DFT results

Within r2SCAN+rVV10, the (001) surface of Na4OBr2 (I4/mmm) is found to have a surface energy of 0.2 J/m2.
Neutral V_{S} in Ba2GeS4 (P21/m) was studied in DFT (r2SCAN), where its change of the net moment by a vacancy equals 0.00 μB.